Calculated properties

[rVV10] triclinic C22H15Br2O6P in P1, No. 1: formation energy = -0.34 eV per atom